First-principles data

With GGA-PBEsol, we obtain for the (0001) face of β-silicon nitride [P63/m, #176] (7.3-Å-thick slab) an ionization potential (IP) of 5.82 eV.
Calculations on the neutral point defect Al_As in GaAlAsSb [R3m, #160] (supercell of 28 atoms) with LDA (remark: doubtful) yield a net μ_spin per cell of 0.193 μ_B and a maximum local spin moment of 0.035 μ_B.
With GGA-PBE, we obtain for the (1 0 0) face of γ-TiCu (7.8-Å-thick slab) a surface energy γ of 2.00 J m-2.
Calculations on a two-dimensional (2D) nanosheet of 3R-molybdenum diselenide [R3m, #160] (layer count 4) with HSE06@PBE (remark: doubtful) yield an ionization potential (IP) of 5.03 eV.
With HSE06@PBE, we obtain for GeSiO4 [P21, #4] a computed VBM–CBM gap of 5.72 eV.
Measurements on the (110) surface of GaAs (F-43m) find an ionisation energy of 5.47 eV (single crystal, (110) face, cleaved surface, photoelectric yield spectra). Calculations on the (1 1 0) face of gallium arsenide (GaAs) (6.0-Å-thick slab) with PW91 yield an ionization potential (IP) of 4.94 eV.
Calculations on Zr2CN [P4/mmm] with LDA yield an electronic density of states near the Fermi level (within about 0.4 eV) of 0.254 states/eV per atom.
Calculations on O substituting for N (next to 1 In and 3 Y) in Y3Al2InN6 [P31m] (5.56% O) with GGA-PBE yield a computed widest gap in the density of states around EF of 1.129 eV and a computed energy gap between occupied and unoccupied states of 0.000 eV.